Computed values

| crystal | space group | system | theory | remark | E_form [eV] |
|---|---|---|---|---|---|
| ordered GaTe0.25Se0.75 | P3m1 | neutral interstitial Ga, 32-atom supercell, referenced to the pure elements | PBE+D3(BJ) | doubtful: the cells may differ in a second way, such as a distortion that only some of them made, so their differences needn't come from the stated change | 1.38 |
| CV2 | P-3m1 | neutral O interstitial, 27-atom cell, V-rich | PBEsol | doubtful | -3.34 |